Simulation summary

orthorhombic OsZrSi in Pnma, #62 | PBE | bulk modulus 205 GPa
tetragonal ThAsTe in P4/nmm, #129, without spin polarization | r2SCAN+rVV10 | bulk modulus 82 GPa
trigonal UAgCaCl$_{6}$ in P$\bar{3}$, #147 | r2SCAN+rVV10 | bulk modulus 51 GPa
hexagonal Co$_{3}$Zr$_{3}$Ge$_{3}$H$_{2}$ in P$\bar{6}$2m, #189 | r²SCAN | bulk modulus 172 GPa
Y2Ni3Rh in R-3m | r²SCAN | bulk modulus 138 GPa
tetragonal In$_{5}$IrYb in P4/mmm, #123 | r²SCAN | bulk modulus 75 GPa
trigonal AlCrSi in P3$_{2}$12, #153, without spin polarization | r²SCAN | bulk modulus 179 GPa
CsAgPdTe2 in P2/m | r²SCAN | bulk modulus 24 GPa
rhombohedral CdPO$_{3}$F in R$\bar{3}$, #148 | r2SCAN+rVV10 | bulk modulus 36 GPa
cubic Eu$_{2}$Si$_{4}$N$_{7}$ in F$\bar{4}$3m, #216 | PBE | bulk modulus 147 GPa
monoclinic TaLiOCl$_{4}$ in C2/m, #12 | r2SCAN+rVV10 | bulk modulus 42 GPa
trigonal GaFeMnGe$_{2}$ in P3m1, #156 | r²SCAN | bulk modulus 91 GPa